Calculated properties

| compound | system | method | remark | initial-state oxygen 1s core-electron binding energy minus its mean value in the film without defects [eV] | change in the atom's initial-state O 1s binding energy on introducing the defect [eV] |
|---|---|---|---|---|---|
| a-InGaZnO4 obtained at a quenching rate of 3 K ps⁻¹ | O atom (bonded to 2 Ga and 1 Zn; 2.84 Å from the defect) at an O vacancy holding one H (charge -1; as H on metal; the missing O was bonded to 1 In, 1 Ga and 2 Zn; nearest metals Ga at 1.7 Å, Zn at 1.9 Å, In at 2.4 Å, Zn at 2.5 Å and Ga at 3.5 Å) | DFT-r2SCAN | not checked against measurements; a learned potential made the glass; it may ionize in a larger cell; metals trap two of the electrons, and in HSE06 such forms are almost never as stable as charge +1; without the cell's charged background, about 0.2 eV higher per unit of positive charge; with the core hole its sign may differ | -0.01 | -0.18 |